Simulation summary

Task: estimate the r²SCAN result for the Si_Al–O_i pair in alpha-Al2O3 (R-3c, no. 167) (q = -3) (remark: such values missed their lab check, which had only other elements).
Answer: defect-induced change in the 2p binding energy of one aluminum atom 3.9 Å from the center of the defect (initial-state model, relative to the perfect crystal) -1.75 eV

Q: What does r²SCAN give for the Be_Al–Ga_Al pair in aluminum nitride AlN (q = -1) (remark: such values missed their lab check, which had only other elements)?
A: The Al 2p binding-energy shift from the defect-free crystal in the initial-state approximation (average of 2 atoms 2.6 Å from the defect center) is -0.57 eV, the Al 2p binding-energy shift from the defect-free crystal in the initial-state approximation (average of 2 atoms 2.7 Å from the defect center) is -0.60 eV, the defect-induced change in the 2p binding energy of one aluminum atom 3.7 Å from the center of the defect (initial-state model, relative to the perfect crystal) is -0.54 eV and the Al 2p binding-energy shift from the defect-free crystal in the initial-state approximation (average of 2 atoms 4.3 Å from the defect center) is -0.55 eV.